ScTi3N4 (Cmmm) by PBE -> electronic DOS in a window of about ±0.2 eV centered on the Fermi energy 0.378 states/eV per atom
Cu2In5 (I4/mmm), at 6 GPa by PBE -> volume per atom 19.9 Å3/atom
CdZn3O4 (P3m1), -0.75% equibiaxial strain in (0001) by PBEsol -> strain energy 0.996 meV per atom, direction-averaged in-plane stress σip (positive for tension) -1.297 GPa
LiNbO3-type lithium tantalate by TASK (remark: doubtful) -> effective mass of electrons 1.02 m_e